Simulation summary

## monoclinic GeI₂Sr₄Te (P2/m, monoclinic)
PET-OMAD-S (machine-learned potential) results
volume per atom: 37 Å3/atom